Within MACE-MPA-0 (machine-learned potential), MnV$_4$PtC$_2$ (space group Immm) (remark: doubtful: the cell and its end members may not have kept one structure) is found to have a formation energy referenced to the Immm phases of V$_5$PtC$_2$ and Mn$_5$PtC$_2$ of -1.681 meV atom⁻¹.
Mn$_4$VPtC$_2$ (space group Immm) was studied in AM05 (remark: doubtful: it includes the strain energy of another functional's geometry), where its formation energy referenced to the Immm phases of V$_5$PtC$_2$ and Mn$_5$PtC$_2$ equals -221.3 meV atom⁻¹.